DFT results

| compound | space group | system | method | remark | result |
|---|---|---|---|---|---|
| one Ca atom on substrate-free monolayer 1H-TaS2 with one vacant Ta site | - | at its adsorption site | rev-vdW-DF2 | - | net atomic charge of Ca from Bader analysis 1.44 e; Hirshfeld spin population of Ca, N↑ − N↓ 0.00 Bohr magnetons; total magnetization 0 Bohr magnetons; shortest Ca–S distance d_min 2.54 Å |
| Ru | #225 | Ca_Ru at the (111) CTB | r2SCAN | - | Bader charge on Ca at the site closest to the fault plane 1.15 e; distance between calcium and its closest atom, for Ca on the site nearest the fault plane 2.742 Å; calcium Bader net charge away from the fault (bulk-like site) 1.18 e; Ca nearest-neighbour distance far from the fault plane 2.801 Å; ΔV_rel at a site remote from the fault plane 10.2 Å3 |
| single interstitial Ca atom in a-Si4O5N2 | - | q = 0, average of the lowest-energy sites of the cells | r2SCAN | a learned potential made the glass | net atomic charge of Ca from Bader analysis 1.65 e; total magnetization 0 Bohr magnetons |
| Cu | Fm-3m | cleavage through a sheet of Ca on Cu sites in the (111) plane, 4.52 Ca per nm² or 1 per 4 primitive cells of the plane, neutral cell, cut between atomic planes 2.06 Å apart, with Ca on the relaxed surface after cleaving | r2SCAN | - | q_Bader(Ca) 1.33 e; closest Ca-Cu contact 2.879 Å; vertical position of Ca with respect to the outermost host atom (positive outward) 1.38 Å |
| one Ca atom on free-standing graphene with a divacancy rebuilt as three pentagons and three heptagons | - | where it lands | r2SCAN+rVV10 | - | net atomic charge of Ca from Bader analysis 1.48 e; Hirshfeld spin population of Ca, N↑ − N↓ 0.00 Bohr magnetons; total magnetization 0 Bohr magnetons; shortest Ca–C distance d_min 2.47 Å |
| GaN | #186 | Ca substituting for Ga at a prismatic stacking fault (PSF) on (11-20), R = 1/2[1-101], q = -1 | r2SCAN | - | Bader charge on Ca at the site closest to the fault plane 1.46 e; distance between calcium and its closest atom, for Ca on the site nearest the fault plane 2.207 Å; calcium Bader net charge away from the fault (bulk-like site) 1.44 e; Ca nearest-neighbour distance far from the fault plane 2.221 Å |
| interstitial Ca in a-SiN:H with 20 at.% H | - | q = +2, average of the lowest-energy sites of the cells | r2SCAN | the glass is a bond-switching model; the guest binds to a flaw of the glass in some cells | net atomic charge of Ca from Bader analysis 1.62 e; total magnetization 0 Bohr magnetons |
| fluorite CaF2 | - | vacancy-vacancy pair (VCa–VF), q = -1 | r2SCAN | - | Ca Bader charge averaged over 3 atoms located 4.0 Å from the center of the defect 1.69 e; q_Bader(Ca) for one atom 4.8 Å from the defect center 1.69 e |
| InN | #186 | Ca replacing In at the I2 fault, (0001) plane,, q = -1 | r2SCAN | - | Bader charge on Ca at the site closest to the fault plane 1.47 e; distance between calcium and its closest atom, for Ca on the site nearest the fault plane 2.299 Å; calcium Bader net charge away from the fault (bulk-like site) 1.47 e; Ca nearest-neighbour distance far from the fault plane 2.299 Å |